{"compound": "CsBC7", "space_group": "P63/mmc", "method": "PBEsol", "theoretical density [g cm⁻³]": 2.89, "decomposition energy (negative if stable) [meV/atom]": -3}
{"compound": "Ta6Os", "space_group": "I4/mmm", "method": "r²SCAN", "mean atomic volume [Å³/atom]": 17}